| Formula | Space group | Functional | Magnetic moment [Bohr magnetons per atom] |
|---|---|---|---|
| Fe₅RuIr₆ | #71 | r²SCAN | 0.14 |
| Na₂AgMnCl₆ | #1 | r²SCAN+U | 0.40 |
| Cs₂NbAtBr₅ | #42 | r²SCAN+rVV10 | 0.00 |
| Cs₄La₃PuS₈ | #166 | r²SCAN+rVV10 | 0.31 |